Simulation summary

| crystal | space group | case | theory | remark | result |
|---|---|---|---|---|---|
| the reaction MoBr4(g) + Si3H8(g) → MoSi2(s) + SiBr4(g) + 4 H2(g) | - | - | optB88-vdW//rev-vdW-DF2 | this method missed its lab check, putting depositions too far uphill | electronic reaction energy ΔE$_r$ -3.49 eV; reaction free energy at 200 °C with each gas at 1 bar -4.71 eV; reaction free energy at 300 °C with each gas at 1 bar -4.93 eV; reaction free energy at 400 °C with each gas at 1 bar -5.15 eV |
| amorphous phase of In-Ga-Zn-O with 1:4:1 cation stoichiometry | - | Ga atom (neighbours O at 1.92, 2.00, 2.02 and 2.04 Å; H at 1.60 Å; nearest metal Ga at 2.91 Å; 1.6 Å from the defect) at an O vacancy holding one H (charge +1; as H on metal; the missing O was bonded to 1 In and 2 Ga; nearest metals Ga at 2.1 Å, In at 2.5 Å, Ga at 2.6 Å, Ga at 3.2 Å and Ga at 3.4 Å) | LAK ΔSCF on r2SCAN geometries | not checked against measurements; a learned potential made the glass; without the cell's charged background, about 0.2 eV higher per unit of positive charge | Ga 2p XPS binding energy shift vs. the mean over Ga atoms in the defect-free film -0.01 eV |
| gas-phase protolytic ligand exchange between YCl$_3$ and (CH$_3$)$_3$CNH$_2$ forming Y((CH$_3$)$_3$CNH)Cl$_2$ and HCl | - | - | collision-limit rate theory on r2SCAN-D4//ωB97X-D3(BJ) | the same calculation in ωB97M-V missed its lab check on rates; no saddle was found, and the real rate may be far lower; the pair may be trapped as a complex | upper bound on log10 k$_{HPL}$ at 100 °C (k in cm³/molecule/s) -25.7; upper bound on log10 k$_{HPL}$ at 200 °C (k in cm³/molecule/s) -22.4; upper bound on log10 k$_{HPL}$ at 300 °C (k in cm³/molecule/s) -20.2; upper bound on log10 k$_{HPL}$ at 400 °C (k in cm³/molecule/s) -18.7 |
| zinc-blende indium monophosphide | - | pair made of magnesium substituting for indium and silicon substituting for indium, charge 0, Cs symmetry, local vibrational mode: the 3rd highest of 12 found about its light atoms | r2SCAN meta-GGA | further local modes may be missing | ²⁸Si→³⁰Si isotope shift of the harmonic frequency for the defect's Si atom -7.8 cm-1 |
| hydroxylated m-HfO$_2$($\bar{1}$11) termination (per nm²: 2.3 terminal OH, 2.3 μ-OH, 2.3 H$_2$O) | - | surface Hf atom (bonded to 6 O, and to O of the adsorbate; 2.0 Å below the adsorbate-free surface's top heavy atom) beside adsorbed atomic O, surface concentration Γ = 0.76 nm⁻² | r2SCAN ΔSCF on r2SCAN+rVV10 geometries | its lab check passed, but had no case like this; its calibration, in a metal, may not carry over; less sure for a transition metal in a compound | Hf 4f7/2 BE (vs. E$_{vac}$ of the adsorbate-free surface, one-point calibration to experiment) 20.91 eV |
| non-crystalline In-Ga oxide of metal composition In:Ga = 3:1 | - | O atom (bonded to 3 In; 2.38 Å from the defect) at interstitial H (charge -1; as H on metal; nearest metals In at 2.0 Å, In at 2.1 Å, In at 2.1 Å, In at 2.4 Å and In at 4.0 Å) | LAK on r2SCAN geometries | such values missed their lab check; a learned potential made the glass; usually not the lowest form at this charge | nuclear quadrupole coupling constant C_Q of ¹⁷O 5.68 MHz |
| RuF adsorbed on the Al/Ru-terminated RuAl(110) surface | - | - | rev-vdW-DF2 | - | shortest ruthenium-ruthenium bond from adsorbate to surface 2.33 Å; shortest Ru–Al bond length between adsorbate and surface 2.65 Å; intra-adsorbate Ru–F bond length 1.88 Å |
| InGaZnO4 | - | recoiling O atom, layered, Ga/Zn-ordered structure, axes b < a < c, bonded to 2 Ga and 2 Zn, 182-atom cell at 0 K, kicked along [1 -0.3 -0.75], 42° from pointing at a bonded neighbour, on a line that passes 0.3 Å from the O atom 2.6 Å ahead, one trajectory after a recoil of 24.8 eV | PBEsol on r2SCAN geometries | not checked against measurements; may be off, as a trajectory didn't conserve energy well; may depend on the k-points and the cell's size | maximum potential energy along the trajectory relative to the perfect crystal 14.64 eV |
| PtF$_3$ on Pt(111) | - | - | RPBE//rev-vdW-DF2 | the same calculation in rev-vdW-DF2 missed its lab check | binding energy to the surface (negative if bound) -2.32 eV; formation energy with Pt(s), HF(g) and H$_2$(g) as reference states 2.82 eV |
| amorphous phase of In-Ga-Zn-O with 5:1:6 cation stoichiometry | - | In atom (bonded to 5 O at 2.10 to 2.23 Å), quenched, defect-free, sample ID 7 | HSE06 on r2SCAN geometries | such values missed their lab check, which had only other elements; a learned potential made the glass | ¹¹⁵In quadrupolar coupling constant C_Q 180 MHz |
| dangling bond on a silicon atom with two Si and one O nearest neighbors, in the vicinity of the HfSiO$_4$/Si(001) interface | - | 0.6 Å into the Si from interface 2, the lower (001) face of Si against HfSiO4, total charge 0, reaction: Si-H + HF → Si-F + H2 | HSE06 hybrid DFT | one path at one site in one model; an end point may not be fully relaxed; more than one step, with one saddle converged; HSE06 and r2SCAN have different tops; not checked against measurements | E$_a$,rev 1.63 eV |
| 4H-carborundum | P6$_3$mc | pair made of aluminum substituting for silicon and beryllium substituting for silicon, 4H polytype, charge -1, spin 1, on the hexagonal site of Si and the hexagonal site of Si, about C1 symmetry | r2SCAN on HSE06 geometries | such values missed their lab check; the ground state is unsure; not corrected for spin contamination | spin-spin contribution to the zero-field splitting D 2230 MHz; magnitude of the spin-spin contribution to the fine-structure parameter E 259 MHz |
| rutile-type TiO$_2$ with 2 substitutional Nd on the Ti sublattice and 1 vacancy on the O sublattice per 12-formula-unit cell | - | stress-free P1 cell, most stable atomic arrangement found, axes from the ideal rutile unit cell (a ≤ b) | r2SCAN+rVV10 | this method missed its lab check; the rutile cell is partly reconstructed; the rutile cell can't hold a distortion that may lower it; the cell is polar, so this may be a frozen ferroelectric's response; undoped rutile TiO2 comes out much too soft | soft-mode fraction of the ionic dielectric constant along c 0.09 |
| amorphous In-Ga-Zn oxide (In:Ga:Zn = 1:1:4) | - | O atom (bonded to 1 In, 1 Ga and 1 Zn at 1.81 to 2.06 Å), defect-free, quenched sample 5 | r2SCAN meta-GGA | such values missed their lab check; a learned potential made the glass | nuclear quadrupole coupling constant C_Q of ¹⁷O 4.93 MHz; quadrupolar asymmetry parameter η$_Q$ 0.43 |
| non-crystalline Ga-Zn oxide of metal composition Ga:Zn = 1:1 | - | O atom (bonded to 1 Ga and 3 Zn; 3.12 Å from the defect) at an O vacancy holding one H (charge +1; as H on metal; the missing O was bonded to 1 Ga and 2 Zn; nearest metals Zn at 1.7 Å, Zn at 2.0 Å, Ga at 2.9 Å, Ga at 3.0 Å and Ga at 3.4 Å) | r2SCAN meta-GGA | such values missed their lab check; a learned potential made the glass | nuclear quadrupole coupling constant C_Q of ¹⁷O 3.14 MHz; quadrupolar asymmetry parameter η$_Q$ 0.67 |
| electron-impact ion-pair formation from gas-phase LaCl$_2$(NiPr$_2$) giving LaCl(NiPr$_2$)⁺ and Cl⁻ | - | - | r2SCAN-D4//ωB97X-D3(BJ) | not checked against measurements | thermochemical threshold at 0 K 6.61 eV |
| α-Ga$_2$O$_3$:Ce (R-3c) with 1.56% of Ga replaced by Ce (6.5 × 10^20 cm^-3) | - | periodic dopants in charge state q = 0, undoped lattice parameters from r2SCAN, w/o SOC | LAK on r2SCAN geometries | the same calculation in HSE06 missed its lab check; dopant states pin the Fermi level, so the carrier count is an estimate | calculated ΔE$_g$ on doping (host-like band edges) 0.084 eV |
| interstitially incorporated Nb in amorphous Ta$_{50}$N$_{32}$O$_{18}$ | - | inserted into the largest voids, then relaxed, average over sites | RPBE on r2SCAN geometries | the same calculation in r2SCAN missed its lab check; a learned potential made the glass; the glass settled further at some sites; single hops understate the barrier to diffusion | lowest hopping barrier (single jump) 0.83 eV; saddle-point solution energy of the lowest-barrier hop vs. bulk Nb 1.61 eV |
| (2×2)-O/Ru(0001) (0.25 ML, hcp hollow) | - | Zn atom (in C2H5Zn; bonded to C, and to 3 Ru of the surface) of reacted ZnEt2 (split into C2H5Zn (on Ru) and C2H5 (on Ru)), surface concentration Γ = 0.57 nm⁻² | r2SCAN on r2SCAN+rVV10 geometries | other products may be lower | initial-state Bader charge of Zn (no core hole) 0.58 e; atoms-in-molecules (AIM) charge on Zn with the core vacancy present and its charge counted 0.90 e; extra electrons in the adsorbate's Bader volumes with the core hole relative to the ground state (overestimate of charge transfer) 0.72 |
| bare Ta(110) surface | - | Cl atom (bonded to 3 Ta of the surface) of the adsorbed product of the step BCl3 → BCl2* + Cl*, surface concentration Γ = 0.81 nm⁻² | PBEsol ΔSCF on r2SCAN+rVV10 geometries | its lab check passed, but had no case like this; the product may have lower forms | BE(Cl 2p3/2) relative to the Fermi edge with single-line experimental calibration 199.76 eV |
| gallium sesquioxide | C2/m | β-Ga2O3 structure, b < c < a, β = 104°, uniaxial compression along [001], all other stress components relaxed | r2SCAN meta-GGA | past the first instability in r2SCAN | d(Ga–O) of the most stretched bond at compressive strain ε$_c$ = 24% 2.225 Å; d(Ga–O) of the most stretched bond at compressive strain ε$_c$ = 24.2% 2.230 Å; d(Ga–O) of the most stretched bond at compressive strain ε$_c$ = 24.5% 2.213 Å; d(Ga–O) of the most stretched bond at compressive strain ε$_c$ = 25% 2.202 Å; d(Ga–O) of the most stretched bond at compressive strain ε$_c$ = 25.5% 2.237 Å; d(Ga–O) of the most stretched bond at compressive strain ε$_c$ = 26% 2.315 Å |
| free-standing ZrO$_2$ slab (parent phase: monoclinic P21/c, orientation: ($\bar{1}$11), cation layers: 6) | - | bare, doped with 2 N for O and 1 O vacancy per 44 Å² cell, dopants in the second cation layer | r2SCAN+rVV10 | not checked against measurements; includes a move of the O vacancy to the surface | solution energy with NH$_3$ consumed and H$_2$O released 2.766 eV per N; change in E$_{vac}$(dopant side) − E$_{vac}$(far side) due to doping -0.46 eV |
| Ru2Al3 | I4/mmm | Mn on Ru's site, rich limits set by the pure elements or spontaneous vacancies, ignoring other compounds | PBEsol on r2SCAN geometries | not checked against measurements | defect formation energy of dissolved Mn, Ru-rich chemical potentials, bulk Mn reference 1.15 eV; defect formation energy of dissolved Mn, Al-rich chemical potentials, bulk Mn reference -0.53 eV |
| gaseous Mo(MeCp)(NO) | - | name: (methylcyclopentadienyl)(nitrosyl)molybdenum | G0W0@ωB97X-D3(BJ)//ωB97X-D3(BJ) | not checked against measurements; a ground state's spin is unsure | E$_B$ of occupied level 7 (numbered from the HOMO, degenerate levels grouped) 9.5 eV; E$_B$ of occupied level 8 (numbered from the HOMO, degenerate levels grouped) 10.0 eV; E$_B$ of occupied level 9 (numbered from the HOMO, degenerate levels grouped) 12.8 eV; E$_B$ of occupied level 10 (numbered from the HOMO, degenerate levels grouped) 13.1 eV; E$_B$ of occupied level 11 (numbered from the HOMO, degenerate levels grouped) 13.1 eV; E$_B$ of occupied level 12 (numbered from the HOMO, degenerate levels grouped) 13.9 eV |